First-principles data

Within r2SCAN+rVV10, a wurtzite Al0.67Sc0.33N(0001) film sandwiched between two Mo(110) electrodes under short-circuit boundary conditions (8 cation planes thick, ordered alloy with zigzag chains of the rarer cation, bcc Mo strained to fit the film, abrupt single-domain model, with Ta in place of the metal of the electrode's first plane at its top interface, polarized toward the top interface, at the interface that the polarization points away from) (remark: not checked against measurements) is found to have a density of atomic contacts across the interface between film-side N and electrode-side Mo of 19.3 per nm², a d_min(N_film–Mo_electrode) of 2.07 Å, an average contact length d_avg from nitrogen in the film to molybdenum in the electrode of 2.32 Å, a density of atomic contacts across the interface between film-side Al and electrode-side Mo of 13.3 per nm², a d_min(Al_film–Mo_electrode) of 2.66 Å and an average contact length d_avg from aluminum in the film to molybdenum in the electrode of 2.92 Å.